Compound	System	Functional	Remark	Standard deviation of the formation energy over sites, charge state 0 [eV]
nitrogen incorporated in place of oxygen in an amorphous InGaZnO₄ network quenched at 270 kelvin per picosecond	n-type limit (E_F at the CBM), references ½N₂ and ½O₂	HSE06	a learned potential made the glass; not checked against measurements, and a related check on crystals missed; a single hole may be bound too weakly	0.21